Relaxed structures from a DFT study of Pb on Ga's site in free-standing monolayer GaS

They can include metastable forms and reference structures, such as a clean host or a free molecule. Learned potentials proposed many of the starting structures, and made any amorphous part.

A slab (Ga71PbS72, charge +1), relaxed in HSE06:
144
Lattice="21.5908 0 0 -10.7954 18.6982 0 0 0 21" pbc="T T F"
S 0 2.18 8.138
S -8.907 17.608 8.139
S 8.907 17.608 8.138
S 3.607 2.082 8.21
S 7.201 2.08 8.197
S 10.795 2.079 8.194
S 14.389 2.08 8.195
S 17.984 2.082 8.209
S -1.805 5.199 8.211
S 1.804 5.199 8.212
S 5.402 5.197 8.196
S 8.997 5.195 8.193
S 12.593 5.195 8.193
S 16.189 5.197 8.195
S -3.6 8.313 8.192
S 0 8.309 8.197
S 3.599 8.313 8.192
S 7.198 8.31 8.194
S 10.795 8.309 8.193
S 14.393 8.31 8.194
S -5.397 11.425 8.193
S -1.8 11.427 8.195
S 1.799 11.427 8.195
S 5.396 11.425 8.192
S 8.996 11.422 8.196
S 12.595 11.422 8.197
S -7.196 14.536 8.212
S -3.6 14.544 8.198
S 0 14.543 8.195
S 3.599 14.544 8.197
S 7.195 14.536 8.212
S 10.795 14.533 8.21
S -5.391 17.662 8.213
S -1.797 17.659 8.193
S 1.796 17.659 8.192
S 5.391 17.662 8.211
Ga 0 0 8.65
Ga 3.647 0.026 9.29
Ga 7.219 0.007 9.268
Ga 10.795 0.003 9.261
Ga 14.372 0.007 9.266
Ga 17.944 0.026 9.289
Ga 1.846 3.145 9.289
Ga 5.425 3.132 9.271
Ga 9.003 3.122 9.263
Ga 12.587 3.122 9.263
Ga 16.165 3.132 9.27
Ga 19.744 3.146 9.289
Ga 0 6.246 9.273
Ga 3.615 6.248 9.267
Ga 7.205 6.236 9.263
Ga 10.795 6.233 9.262
Ga 14.385 6.236 9.263
Ga 17.975 6.248 9.266
Ga 5.4 9.348 9.261
Ga 8.997 9.34 9.263
Ga 12.593 9.34 9.263
Ga 16.191 9.348 9.261
Ga -1.802 9.352 9.262
Ga 1.801 9.352 9.262
Ga 7.192 12.443 9.266
Ga 10.795 12.434 9.271
Ga 14.398 12.443 9.267
Ga -3.597 12.462 9.263
Ga 0 12.466 9.261
Ga 3.597 12.463 9.262
Ga 8.994 15.527 9.289
Ga 12.596 15.526 9.29
Ga -5.387 15.575 9.275
Ga -1.796 15.582 9.263
Ga 1.796 15.582 9.262
Ga 5.386 15.575 9.273
Pb -0.001 0 11.496
Ga 7.224 0.007 11.729
Ga 10.795 0.003 11.724
Ga 14.365 0.007 11.727
Ga 5.416 3.127 11.735
Ga 9.002 3.123 11.726
Ga 12.588 3.123 11.726
Ga 16.174 3.127 11.733
Ga 7.205 6.235 11.726
Ga 10.795 6.233 11.724
Ga 14.385 6.235 11.726
Ga 0 6.253 11.733
Ga 3.618 6.253 11.728
Ga 17.972 6.254 11.727
Ga 5.4 9.348 11.723
Ga 8.998 9.341 11.726
Ga 12.592 9.341 11.726
Ga 16.19 9.348 11.724
Ga -1.802 9.354 11.724
Ga 1.802 9.354 11.724
Ga 7.189 12.438 11.728
Ga 10.795 12.444 11.735
Ga 14.401 12.438 11.728
Ga -3.596 12.461 11.725
Ga 0 12.466 11.723
Ga 3.595 12.461 11.724
Ga -5.38 15.572 11.734
Ga -1.794 15.582 11.725
Ga 1.794 15.582 11.724
Ga 5.379 15.571 11.733
Ga -1.819 3.161 11.758
Ga 1.819 3.16 11.758
Ga -8.968 15.543 11.759
Ga 8.968 15.543 11.758
Ga -7.149 18.694 11.759
Ga 7.149 18.693 11.758
S 3.605 2.082 12.798
S 7.204 2.08 12.797
S 10.795 2.078 12.791
S 14.386 2.08 12.796
S 17.985 2.081 12.797
S -1.812 5.225 12.798
S 1.811 5.225 12.799
S 5.403 5.199 12.797
S 8.998 5.196 12.794
S 12.592 5.196 12.793
S 16.187 5.199 12.796
S -3.602 8.319 12.795
S 0 8.321 12.795
S 3.601 8.319 12.795
S 7.197 8.31 12.791
S 10.795 8.307 12.794
S 14.393 8.31 12.791
S -5.392 11.419 12.796
S -1.798 11.427 12.791
S 1.798 11.428 12.79
S 5.391 11.42 12.795
S 8.994 11.419 12.797
S 12.596 11.419 12.797
S -7.177 14.517 12.8
S -3.59 14.538 12.796
S 0 14.542 12.791
S 3.589 14.538 12.795
S 7.176 14.517 12.799
S 10.795 14.536 12.798
S -5.365 17.655 12.8
S -1.79 17.658 12.796
S 1.79 17.658 12.795
S 5.364 17.655 12.798
S 0 2.181 12.862
S -8.907 17.608 12.862
S 8.906 17.608 12.862

A slab (Ga71PbS72, net moment 1 μB), relaxed in HSE06:
144
Lattice="21.5908 0 0 -10.7954 18.6982 0 0 0 21" pbc="T T F"
S 0 2.158 8.046
S -8.926 17.618 8.044
S 8.926 17.619 8.046
S 7.192 2.081 8.107
S 10.795 2.079 8.101
S 14.399 2.081 8.107
S -1.803 5.192 8.143
S 1.802 5.193 8.143
S 5.398 5.188 8.107
S 8.996 5.194 8.099
S 12.594 5.194 8.099
S 16.192 5.187 8.107
S -3.599 8.312 8.095
S 0 8.308 8.108
S 3.598 8.312 8.094
S 7.198 8.309 8.101
S 10.795 8.309 8.099
S 14.392 8.309 8.101
S -5.396 11.425 8.095
S -1.8 11.426 8.102
S 1.799 11.426 8.101
S 5.395 11.425 8.094
S 9.001 11.429 8.107
S 12.589 11.429 8.107
S -7.2 14.54 8.142
S -3.6 14.543 8.107
S 0 14.543 8.102
S 3.599 14.543 8.108
S 7.199 14.54 8.143
S -5.397 17.662 8.142
S -1.798 17.658 8.095
S 1.797 17.658 8.095
S 5.397 17.663 8.143
S 3.584 2.069 8.175
S 18.006 2.069 8.176
S 10.795 14.559 8.175
Ga 0.001 -0.001 8.904
Ga 7.214 0.006 9.175
Ga 10.795 -0.001 9.162
Ga 14.377 0.006 9.176
Ga -1.784 3.122 9.226
Ga 1.783 3.122 9.225
Ga 5.405 3.121 9.194
Ga 8.996 3.118 9.168
Ga 12.595 3.118 9.168
Ga 16.185 3.121 9.194
Ga 0 6.242 9.193
Ga 3.612 6.244 9.175
Ga 7.198 6.231 9.168
Ga 10.795 6.232 9.165
Ga 14.392 6.231 9.168
Ga 17.978 6.244 9.176
Ga -5.398 9.349 9.162
Ga -1.802 9.349 9.168
Ga 1.801 9.349 9.168
Ga 5.397 9.349 9.162
Ga 8.998 9.348 9.168
Ga 12.592 9.348 9.168
Ga 7.193 12.447 9.175
Ga 14.397 12.447 9.175
Ga -3.6 12.463 9.168
Ga 0 12.465 9.166
Ga 3.599 12.463 9.168
Ga 10.795 12.456 9.194
Ga -8.984 15.592 9.224
Ga -5.39 15.577 9.193
Ga -1.798 15.584 9.168
Ga 1.797 15.584 9.168
Ga 5.389 15.577 9.193
Ga 8.983 15.592 9.226
Ga -7.2 18.682 9.224
Ga 7.199 18.681 9.226
Ga 7.239 0.005 11.632
Ga 10.795 0 11.623
Ga 14.35 0.005 11.632
Ga 8.997 3.12 11.63
Ga 12.593 3.12 11.63
Ga 7.201 6.231 11.63
Ga 10.795 6.232 11.627
Ga 14.389 6.231 11.63
Ga 3.624 6.267 11.632
Ga 17.966 6.267 11.632
Ga -5.398 9.349 11.623
Ga 5.397 9.349 11.623
Ga 8.999 9.345 11.63
Ga 12.591 9.345 11.63
Ga -1.804 9.355 11.63
Ga 1.803 9.355 11.63
Ga 7.18 12.425 11.632
Ga 14.41 12.426 11.632
Ga -3.595 12.459 11.63
Ga -0.001 12.465 11.626
Ga 3.594 12.459 11.63
Ga -1.793 15.582 11.63
Ga 1.791 15.582 11.63
Ga 5.404 3.12 11.653
Ga 16.186 3.12 11.653
Ga -1.784 3.176 11.703
Ga 1.784 3.176 11.702
Ga 0 6.262 11.653
Ga 10.795 12.457 11.653
Ga -8.938 15.565 11.701
Ga -5.373 15.567 11.652
Ga 5.372 15.567 11.652
Ga 8.936 15.565 11.702
Ga -7.154 18.655 11.701
Ga 7.152 18.655 11.703
Pb 21.588 0 11.796
S 3.6 2.078 12.708
S 7.209 2.08 12.707
S 10.795 2.078 12.69
S 14.381 2.08 12.707
S 17.991 2.078 12.709
S 5.406 5.203 12.707
S 9 5.196 12.696
S 12.59 5.196 12.696
S 16.184 5.203 12.707
S -1.833 5.268 12.712
S 1.832 5.268 12.712
S -3.607 8.332 12.703
S 0 8.337 12.706
S 3.606 8.331 12.703
S 7.197 8.31 12.69
S 10.795 8.305 12.696
S 14.393 8.31 12.69
S -5.384 11.409 12.703
S -1.796 11.428 12.695
S 1.795 11.428 12.695
S 5.383 11.408 12.703
S 8.992 11.414 12.707
S 12.598 11.414 12.707
S -7.15 14.477 12.711
S -3.576 14.53 12.706
S -0.001 14.539 12.695
S 3.575 14.529 12.706
S 7.149 14.476 12.712
S 10.795 14.541 12.708
S -5.318 17.651 12.712
S -1.777 17.656 12.703
S 1.776 17.655 12.703
S 5.316 17.651 12.712
S 0 2.398 12.955
S -8.721 17.5 12.953
S 8.717 17.498 12.956

A slab (Ga71PbS72, net moment 1 μB), relaxed in HSE06:
144
Lattice="21.5908 0 0 -10.7954 18.6982 0 0 0 21" pbc="T T F"
S 0 2.157 8.044
S -8.917 17.613 8.021
S 7.194 2.081 8.094
S 10.799 2.079 8.092
S 14.403 2.08 8.104
S -1.801 5.188 8.143
S 1.803 5.193 8.135
S 5.399 5.189 8.094
S 8.999 5.194 8.087
S 12.597 5.193 8.091
S 16.195 5.185 8.104
S -3.597 8.309 8.088
S 0 8.308 8.099
S 3.599 8.313 8.083
S 7.2 8.31 8.089
S 10.797 8.309 8.088
S 14.394 8.308 8.093
S -5.396 11.424 8.085
S -1.799 11.425 8.092
S 1.8 11.427 8.092
S 5.397 11.427 8.085
S 9.002 11.43 8.097
S 12.589 11.429 8.097
S -7.199 14.539 8.13
S -3.598 14.543 8.095
S 0.002 14.543 8.092
S 3.602 14.545 8.101
S 7.203 14.544 8.143
S 8.936 17.624 8.061
S -5.393 17.662 8.128
S -1.795 17.659 8.084
S 1.802 17.659 8.088
S 5.404 17.664 8.148
S 3.585 2.072 8.164
S 18.01 2.065 8.185
S 10.792 14.56 8.172
Ga -10.771 18.696 8.897
Ga 5.398 9.35 9.15
Ga 7.215 0.006 9.163
Ga 10.797 -0.001 9.152
Ga 14.379 0.006 9.173
Ga -1.78 3.12 9.231
Ga 1.785 3.123 9.219
Ga 5.408 3.122 9.181
Ga 8.998 3.119 9.156
Ga 12.597 3.118 9.161
Ga 16.186 3.12 9.195
Ga 0.001 6.243 9.188
Ga 3.614 6.245 9.165
Ga 7.2 6.231 9.155
Ga 10.797 6.232 9.154
Ga 14.394 6.23 9.161
Ga 17.98 6.243 9.173
Ga -5.397 9.348 9.153
Ga -1.801 9.349 9.159
Ga 1.802 9.349 9.157
Ga 8.999 9.348 9.156
Ga 12.593 9.348 9.158
Ga 7.195 12.448 9.168
Ga 14.397 12.448 9.166
Ga -3.599 12.463 9.157
Ga 0 12.465 9.156
Ga 3.6 12.463 9.158
Ga 10.796 12.455 9.186
Ga -8.982 15.592 9.212
Ga -5.388 15.577 9.179
Ga -1.797 15.584 9.156
Ga 1.799 15.584 9.16
Ga 5.39 15.576 9.192
Ga 8.985 15.593 9.232
Ga -7.197 18.681 9.207
Ga 7.204 18.68 9.239
Ga 7.236 0.006 11.62
Ga 10.793 0 11.614
Ga 14.348 0.005 11.63
Ga 5.407 3.122 11.64
Ga 8.998 3.121 11.618
Ga 12.594 3.12 11.623
Ga 7.203 6.232 11.617
Ga 10.796 6.232 11.615
Ga 14.391 6.231 11.623
Ga 0.002 6.263 11.647
Ga 3.626 6.268 11.621
Ga 17.967 6.267 11.629
Ga 5.397 9.348 11.611
Ga 9 9.345 11.618
Ga 12.592 9.346 11.62
Ga -5.398 9.35 11.615
Ga -1.803 9.356 11.622
Ga 1.803 9.355 11.62
Ga 7.179 12.422 11.624
Ga 14.408 12.429 11.623
Ga -3.596 12.461 11.619
Ga -0.001 12.465 11.616
Ga 3.593 12.458 11.621
Ga 10.795 12.456 11.645
Ga -5.375 15.569 11.638
Ga -1.794 15.582 11.619
Ga 1.789 15.581 11.622
Ga 16.187 3.119 11.654
Ga -1.779 3.176 11.708
Ga 1.786 3.176 11.695
Ga -8.943 15.57 11.688
Ga 5.368 15.564 11.651
Ga 8.932 15.563 11.709
Ga 7.151 18.648 11.717
Ga -7.159 18.66 11.683
Pb 21.559 0.004 11.791
S 3.604 2.079 12.696
S 7.21 2.08 12.695
S 10.794 2.077 12.681
S 14.38 2.08 12.705
S 17.993 2.078 12.712
S 5.408 5.204 12.695
S 9.001 5.196 12.684
S 12.59 5.197 12.687
S 16.185 5.205 12.704
S -1.83 5.271 12.71
S 1.836 5.27 12.703
S -3.607 8.334 12.696
S 0 8.339 12.698
S 3.607 8.332 12.692
S 7.198 8.309 12.678
S 10.796 8.305 12.685
S 14.394 8.311 12.681
S -5.385 11.412 12.693
S -1.797 11.43 12.685
S 1.794 11.428 12.685
S 5.381 11.405 12.694
S 8.992 11.412 12.698
S 12.599 11.414 12.698
S -7.154 14.484 12.699
S -3.579 14.531 12.694
S -0.004 14.539 12.685
S 3.57 14.526 12.701
S 7.144 14.469 12.71
S 10.798 14.539 12.702
S 5.308 17.647 12.714
S -5.325 17.653 12.697
S -1.781 17.656 12.692
S 1.772 17.654 12.696
S -8.741 17.516 12.927
S 0.01 2.4 12.957
S 8.702 17.483 12.979

A slab (Ga71PbS72, charge -1), relaxed in HSE06:
144
Lattice="21.5908 0 0 -10.7954 18.6982 0 0 0 21" pbc="T T F"
S 7.178 2.082 8.028
S 10.794 2.081 8.003
S 14.411 2.083 8.024
S 5.393 5.175 8.027
S 8.994 5.193 8
S 12.595 5.193 7.999
S 16.197 5.176 8.024
S -3.596 8.31 7.992
S 0 8.297 8.027
S 3.596 8.309 7.993
S 7.2 8.308 8.003
S 10.795 8.312 8
S 14.39 8.309 8.003
S -5.398 11.43 7.993
S -1.801 11.426 8.005
S 1.8 11.426 8.005
S 5.397 11.429 7.992
S 9.01 11.44 8.025
S 12.581 11.44 8.026
S -3.61 14.55 8.028
S -0.001 14.545 8.005
S 3.609 14.55 8.026
S -1.803 17.658 7.994
S 1.8 17.658 7.992
S -1.796 5.174 8.085
S 1.796 5.174 8.087
S -7.212 14.557 8.087
S 7.212 14.556 8.084
S -5.417 17.666 8.088
S 5.416 17.666 8.084
S 0 2.04 8.182
S 3.565 2.058 8.155
S 18.026 2.059 8.151
S 10.796 14.582 8.153
S -9.027 17.677 8.181
S 9.029 17.678 8.181
Ga 7.208 0.003 9.09
Ga 14.382 0.004 9.086
Ga 5.387 3.11 9.136
Ga 8.99 3.116 9.072
Ga 12.6 3.117 9.071
Ga 16.203 3.111 9.132
Ga 0 6.23 9.135
Ga 3.608 6.241 9.089
Ga 7.194 6.227 9.072
Ga 10.795 6.233 9.063
Ga 14.396 6.228 9.07
Ga 17.983 6.241 9.087
Ga -1.803 9.346 9.073
Ga 1.803 9.346 9.073
Ga -5.395 9.351 9.056
Ga 5.395 9.351 9.056
Ga 8.999 9.354 9.071
Ga 12.591 9.354 9.071
Ga -3.603 12.464 9.073
Ga 0 12.466 9.067
Ga 3.603 12.464 9.072
Ga 7.194 12.453 9.087
Ga 10.795 12.477 9.134
Ga 14.397 12.454 9.089
Ga -5.4 15.583 9.136
Ga -1.801 15.587 9.074
Ga 1.8 15.587 9.072
Ga 5.4 15.583 9.133
Ga -0.001 18.695 9.056
Ga -1.765 3.113 9.218
Ga 1.765 3.113 9.22
Ga -8.982 15.613 9.221
Ga 8.982 15.613 9.218
Ga -7.217 18.67 9.222
Ga 7.216 18.671 9.217
Ga 0.002 -0.001 9.489
Ga 7.265 0.003 11.543
Ga 14.324 0.003 11.539
Ga 8.995 3.122 11.533
Ga 12.595 3.122 11.531
Ga 7.201 6.229 11.533
Ga 10.795 6.233 11.524
Ga 14.389 6.23 11.531
Ga 3.636 6.292 11.542
Ga 17.955 6.292 11.54
Ga 9.001 9.347 11.532
Ga 12.59 9.347 11.532
Ga -5.396 9.351 11.516
Ga -1.805 9.358 11.535
Ga 1.805 9.358 11.535
Ga 5.396 9.35 11.516
Ga 7.165 12.403 11.54
Ga 14.426 12.405 11.542
Ga -3.594 12.456 11.536
Ga 0 12.466 11.527
Ga 3.593 12.456 11.534
Ga -1.788 15.582 11.536
Ga 1.788 15.582 11.534
Ga 0 18.696 11.516
Ga 5.391 3.113 11.596
Ga 16.199 3.113 11.592
Ga 0 6.265 11.597
Ga 10.795 12.473 11.594
Ga -5.37 15.566 11.599
Ga 5.37 15.566 11.596
Ga -1.784 3.214 11.68
Ga 1.783 3.214 11.682
Ga -8.905 15.547 11.683
Ga 8.904 15.546 11.679
Ga -7.121 18.636 11.684
Ga 7.119 18.636 11.678
Pb -0.003 0.002 12.479
S 7.223 2.081 12.622
S 10.796 2.077 12.586
S 14.367 2.081 12.619
S 5.414 5.216 12.622
S 9.004 5.199 12.597
S 12.586 5.199 12.596
S 16.177 5.215 12.619
S 7.197 8.311 12.586
S 10.795 8.301 12.597
S 14.394 8.31 12.585
S -3.616 8.353 12.611
S 0 8.36 12.618
S 3.616 8.354 12.611
S -5.37 11.39 12.612
S -1.792 11.431 12.598
S 1.792 11.431 12.597
S 5.369 11.39 12.611
S 8.985 11.402 12.621
S 12.605 11.402 12.621
S -3.556 14.518 12.619
S 0 14.535 12.598
S 3.556 14.519 12.616
S -1.753 17.653 12.612
S 1.753 17.653 12.61
S 3.607 2.083 12.683
S 17.983 2.082 12.679
S -1.871 5.339 12.652
S 1.87 5.339 12.653
S -7.108 14.41 12.654
S 7.107 14.409 12.651
S 10.794 14.533 12.681
S -5.238 17.648 12.655
S 5.236 17.649 12.651
S -0.002 2.694 13.006
S -8.467 17.353 13.008
S 8.462 17.352 13.002

A slab (Ga71PbS72, charge -1), relaxed in HSE06:
144
Lattice="21.5908 0 0 -10.7954 18.6982 0 0 0 21" pbc="T T F"
S 7.181 2.084 8.027
S 10.797 2.082 8.005
S 14.413 2.084 8.027
S 5.395 5.177 8.027
S 8.997 5.194 8.002
S 12.597 5.194 8.002
S 16.199 5.177 8.027
S -3.594 8.311 7.995
S 0.002 8.299 8.029
S 3.597 8.311 7.995
S 7.202 8.309 8.005
S 10.797 8.312 8.002
S 14.392 8.309 8.005
S -5.395 11.43 7.995
S -1.799 11.427 8.008
S 1.802 11.427 8.008
S 5.399 11.43 7.995
S 9.011 11.44 8.027
S 12.583 11.44 8.027
S 0.002 14.545 8.008
S -3.608 14.55 8.029
S 3.611 14.55 8.029
S -1.8 17.658 7.995
S 1.803 17.658 7.995
S -1.794 5.176 8.087
S 1.797 5.176 8.087
S -7.21 14.556 8.086
S 7.214 14.557 8.086
S -5.415 17.667 8.086
S 5.418 17.667 8.086
S 0.002 2.043 8.179
S 3.567 2.06 8.153
S 18.027 2.06 8.152
S 10.797 14.582 8.152
S -9.026 17.678 8.178
S 9.028 17.678 8.177
Ga 7.21 0.005 9.089
Ga 14.384 0.005 9.089
Ga 5.39 3.112 9.135
Ga 8.992 3.117 9.074
Ga 12.602 3.117 9.074
Ga 16.205 3.112 9.135
Ga 0.002 6.231 9.136
Ga 3.609 6.242 9.089
Ga 7.196 6.229 9.074
Ga 10.797 6.234 9.066
Ga 14.398 6.229 9.074
Ga 17.985 6.242 9.089
Ga -1.801 9.347 9.075
Ga 1.804 9.347 9.075
Ga -5.393 9.352 9.059
Ga 5.397 9.352 9.059
Ga 9.001 9.355 9.074
Ga 12.593 9.355 9.074
Ga -3.602 12.465 9.075
Ga 0.002 12.466 9.07
Ga 3.605 12.465 9.075
Ga 7.196 12.454 9.089
Ga 10.797 12.478 9.134
Ga 14.398 12.454 9.089
Ga -5.398 15.584 9.135
Ga -1.799 15.588 9.075
Ga 1.802 15.588 9.075
Ga 5.401 15.584 9.135
Ga 0.002 18.696 9.059
Ga -1.763 3.114 9.219
Ga 1.767 3.114 9.219
Ga -8.98 15.614 9.218
Ga 8.984 15.614 9.218
Ga -7.216 18.672 9.219
Ga 7.219 18.671 9.218
Ga 0.001 0 9.483
Ga 7.268 0.004 11.543
Ga 10.797 -0.002 11.519
Ga 14.326 0.004 11.542
Ga 8.997 3.123 11.535
Ga 12.597 3.123 11.535
Ga 7.203 6.23 11.535
Ga 10.797 6.234 11.527
Ga 14.391 6.23 11.535
Ga -3.635 6.293 11.543
Ga 3.638 6.292 11.543
Ga 9.003 9.348 11.534
Ga 12.591 9.348 11.535
Ga -5.394 9.351 11.519
Ga -1.804 9.359 11.538
Ga 1.807 9.359 11.538
Ga 5.397 9.351 11.519
Ga -7.163 12.404 11.542
Ga 7.167 12.405 11.542
Ga -3.592 12.457 11.538
Ga 0.002 12.466 11.529
Ga 3.595 12.457 11.538
Ga -1.787 15.583 11.538
Ga 1.79 15.583 11.538
Ga 5.393 3.114 11.594
Ga 16.201 3.114 11.595
Ga 0.002 6.265 11.598
Ga 10.797 12.473 11.594
Ga -5.369 15.567 11.598
Ga 5.372 15.567 11.598
Ga -1.782 3.215 11.681
Ga 1.785 3.214 11.681
Ga -8.902 15.548 11.68
Ga 8.906 15.548 11.68
Ga -7.12 18.637 11.681
Ga 7.123 18.637 11.68
Pb 0.002 0.002 12.474
S 7.225 2.082 12.622
S 10.797 2.078 12.588
S 14.369 2.082 12.622
S 5.415 5.216 12.622
S 9.006 5.199 12.599
S 12.588 5.199 12.599
S 16.179 5.216 12.622
S 7.198 8.311 12.588
S 10.797 8.302 12.599
S 14.396 8.311 12.588
S -3.615 8.354 12.613
S 0.002 8.36 12.62
S 3.618 8.354 12.613
S -5.368 11.391 12.613
S -1.791 11.432 12.6
S 1.794 11.432 12.6
S 5.371 11.391 12.613
S 8.987 11.403 12.622
S 12.606 11.403 12.622
S -3.555 14.52 12.62
S 0.001 14.536 12.6
S 3.558 14.52 12.619
S -1.752 17.654 12.613
S 1.755 17.654 12.613
S 3.609 2.084 12.681
S 17.985 2.084 12.68
S -1.869 5.339 12.653
S 1.872 5.339 12.653
S -7.107 14.41 12.653
S 7.11 14.411 12.653
S 10.797 14.534 12.68
S 5.24 17.65 12.653
S -5.237 17.65 12.653
S 0.001 2.693 13.005
S -8.463 17.352 13.004
S 8.467 17.354 13.003

A slab (Ga71PbS72, charge +1), relaxed in rev-vdW-DF2:
144
Lattice="21.6599 0 0 -10.83 18.7581 0 0 0 21" pbc="T T F"
S 0 2.202 8.103
S -8.925 17.658 8.106
S 8.923 17.658 8.104
S 3.619 2.089 8.187
S 7.225 2.087 8.173
S 10.83 2.085 8.172
S 14.435 2.087 8.173
S 18.041 2.089 8.19
S -1.811 5.216 8.19
S 1.81 5.215 8.192
S 5.42 5.213 8.173
S 9.027 5.212 8.171
S 12.633 5.212 8.172
S 16.24 5.214 8.173
S -3.611 8.34 8.17
S 0 8.336 8.175
S 3.611 8.34 8.169
S 7.221 8.336 8.172
S 10.83 8.335 8.171
S 14.439 8.336 8.172
S -5.413 11.462 8.17
S -1.805 11.463 8.173
S 1.805 11.463 8.173
S 5.413 11.461 8.169
S 9.025 11.458 8.173
S 12.635 11.458 8.173
S -7.219 14.583 8.19
S -3.611 14.591 8.175
S 0 14.59 8.173
S 3.611 14.59 8.176
S 7.219 14.583 8.191
S 10.83 14.579 8.187
S -5.409 17.719 8.192
S -1.802 17.716 8.169
S 1.802 17.716 8.17
S 5.408 17.719 8.19
Ga -0.002 0.002 8.583
Ga 3.66 0.03 9.298
Ga 7.243 0.008 9.271
Ga 10.83 0.003 9.265
Ga 14.417 0.008 9.271
Ga 17.999 0.029 9.299
Ga 5.444 3.143 9.275
Ga 9.032 3.133 9.267
Ga 12.628 3.132 9.267
Ga 16.215 3.144 9.276
Ga 1.855 3.155 9.298
Ga 19.805 3.157 9.298
Ga -0.001 6.266 9.279
Ga 3.628 6.269 9.27
Ga 7.229 6.256 9.267
Ga 10.83 6.253 9.266
Ga 14.431 6.256 9.267
Ga 18.032 6.269 9.271
Ga -1.807 9.382 9.266
Ga 1.807 9.382 9.266
Ga 5.417 9.378 9.265
Ga 9.027 9.37 9.267
Ga 12.633 9.37 9.267
Ga 16.243 9.378 9.265
Ga -3.609 12.503 9.266
Ga 0 12.505 9.266
Ga 3.609 12.502 9.267
Ga 7.215 12.482 9.27
Ga 10.83 12.472 9.275
Ga 14.444 12.482 9.27
Ga -5.404 15.625 9.278
Ga -1.802 15.632 9.266
Ga 1.802 15.632 9.266
Ga 5.403 15.626 9.278
Ga 9.025 15.574 9.298
Ga 12.635 15.574 9.298
Pb -0.001 0 11.473
Ga 7.249 0.008 11.729
Ga 10.83 0.003 11.726
Ga 14.411 0.007 11.73
Ga 5.434 3.137 11.736
Ga 9.031 3.133 11.728
Ga 12.629 3.132 11.729
Ga 16.225 3.138 11.737
Ga 0 6.275 11.736
Ga 3.631 6.274 11.729
Ga 7.229 6.255 11.728
Ga 10.83 6.253 11.727
Ga 14.431 6.255 11.729
Ga 18.029 6.274 11.73
Ga -1.808 9.384 11.727
Ga 1.808 9.384 11.727
Ga 5.417 9.377 11.726
Ga 9.027 9.37 11.728
Ga 12.633 9.37 11.728
Ga 16.242 9.377 11.726
Ga -3.607 12.501 11.727
Ga 0 12.505 11.725
Ga 3.607 12.5 11.727
Ga 7.212 12.476 11.729
Ga 10.83 12.483 11.736
Ga 14.448 12.476 11.729
Ga -5.396 15.62 11.735
Ga -1.8 15.632 11.727
Ga 1.799 15.631 11.727
Ga 5.396 15.621 11.736
Ga -1.819 3.169 11.766
Ga 1.82 3.168 11.767
Ga -8.995 15.597 11.766
Ga 8.995 15.598 11.767
Ga 7.175 18.749 11.767
Ga -7.176 18.751 11.766
S 3.617 2.089 12.827
S 7.227 2.087 12.825
S 10.83 2.085 12.82
S 14.432 2.087 12.826
S 18.043 2.088 12.824
S -1.819 5.244 12.827
S 1.819 5.243 12.825
S 5.421 5.216 12.825
S 9.028 5.212 12.823
S 12.632 5.212 12.823
S 16.239 5.216 12.826
S -3.613 8.346 12.824
S 0 8.348 12.825
S 3.614 8.346 12.824
S 7.221 8.336 12.82
S 10.83 8.334 12.823
S 14.439 8.337 12.82
S -5.409 11.456 12.824
S -1.804 11.464 12.82
S 1.804 11.464 12.82
S 5.409 11.455 12.824
S 9.024 11.455 12.825
S 12.636 11.455 12.825
S -7.199 14.561 12.827
S -3.601 14.584 12.825
S 0 14.588 12.819
S 3.6 14.584 12.824
S 7.198 14.561 12.826
S 10.83 14.582 12.825
S -5.38 17.711 12.826
S -1.795 17.714 12.824
S 1.795 17.714 12.824
S 5.379 17.711 12.828
S 0 2.192 12.897
S -8.933 17.663 12.896
S 8.932 17.663 12.897
